First-principles data

- GaN, biaxially strained by +2% in the (0001) plane: GW (G0W0 from PBE) calculated VBM–CBM gap 2.49 eV; vs experimental value: unstrained GaN (hexagonal, P63mc): band gap = 3.4 eV